Al(CH₃) + H → Al + CH₄ (all species adsorbed on Ru(101̄1)); r2SCAN+rVV10//rev-vdW-DF2 (remark: this method puts whole depositions too far uphill); reaction energy with each species adsorbed separately: 0.56 eV
SiCl₃CH₃* → CH₃* + SiCl₃* on Mo(110); optB88-vdW//rev-vdW-DF2 (remark: not checked against measurements); reaction energy with each species adsorbed separately: -1.47 eV